| Crystal | Symmetry | Method | Remark | ΔEf [eV per atom] |
|---|---|---|---|---|
| orthorhombic SrCd4Se2S3 | No. 71 | DFT-LDA | doubtful: it includes the strain energy of another functional's geometry | -0.82 |
| tetragonal BeZn3O4 | No. 121 | DFT-LDA | - | -2.01 |
| orthorhombic RaCu2Cl6 | No. 71 | r²SCAN | doubtful: it relaxed to a cell whose proportions differ from the given one's by over 8% | -1.36 |
| orthorhombic Cd3S2Se | No. 31 | AM05 | doubtful: it includes the strain energy of another functional's geometry | -0.58 |
| rhombohedral Na4HgSb2 | No. 166 | r2SCAN+rVV10 | doubtful: it includes the strain energy of another functional's geometry | -0.45 |
| rhombohedral Sc2Bi3Sb3S12 | No. 146 | SevenNet-l3i5 (machine-learned potential) | - | -0.65 |
| monoclinic NaHBrI | No. 6 | RPA@r2SCAN | - | -0.93 |
| orthorhombic PbHg2ZnTe4 | No. 25 | GGA-PBEsol | - | -0.17 |
| orthorhombic In3As2Sb | No. 44 | HSE | doubtful: it includes the strain energy of another functional's geometry | -0.31 |
| Nb4Mo3Ru | Pmmm | HSE | - | -0.27 |
| orthorhombic Hf2SiGeO8 | No. 21 | SevenNet-l3i5+D3(BJ) (machine-learned potential) | - | -2.74 |
| orthorhombic Ga2AlP3 | No. 36 | PBEsol+D3 | doubtful: it includes the strain energy of another functional's geometry | -0.45 |